Computed values

hcp In (P63/mmc), (0001) surface, 13.2 Å film; LDA (remark: doubtful: it includes the strain energy of another functional's geometry); surface formation energy 0.51 J m-2; vs expt.: In (phase not stated): mean surface energy = 0.674 J/m² (high temperature, printed temperature unit doubtful)
ZrTiO4 (C2/m), (110) surface, 7.3 Å film; PW91; EA 3.83 eV
Fe3NiSi2 (Amm2); GGA-PBEsol; net magnetization 0.80 Bohr magnetons per atom
titanium diselenide, substitutional Hf impurity at the Ti site in a sheet, with 14.3% hafnium; GGA-PBE (remark: doubtful); density of electronic states g(E) within roughly 0.4 eV on either side of the Fermi level 0.250 states/eV per atom